AMSET (on r2SCAN's bands) gives CsGaSb4 (Pnma) (wavelength: 670, thickness: 2000, diameter: 20, bias: 3, gap: HSE06, bands: semilocal) an electron mobility in the photodiode of 458.9 cm² V⁻¹ s⁻¹ and a hole drift mobility in the photodiode of 61.8 cm² V⁻¹ s⁻¹.

AMSET (on r2SCAN's bands) predicts that PbGa2O5 (C2/c) (wavelength: 355, thickness: 2000, diameter: 80, bias: 5, gap: HSE06, bands: semilocal, shift: 0.54) (remark: with an input set by hand) has an electron mobility in the photodiode of 292.4 cm² V⁻¹ s⁻¹ and a hole drift mobility in the photodiode of 2.9 cm² V⁻¹ s⁻¹.

AMSET (on r2SCAN's bands) predicts that Cd4SeS3 (Pmn21) has an electron mobility in the photodiode of 289.6 cm² V⁻¹ s⁻¹ and a hole drift mobility in the photodiode of 13.8 cm² V⁻¹ s⁻¹.

AMSET (on r2SCAN's bands) gives MgGa2SnAs4 (I-4) (wavelength: 1000, thickness: 2500, diameter: 30, bias: 5, gap: HSE06, bands: semilocal) an electron mobility in the photodiode of 4350.8 cm² V⁻¹ s⁻¹ and a hole drift mobility in the photodiode of 219.7 cm² V⁻¹ s⁻¹.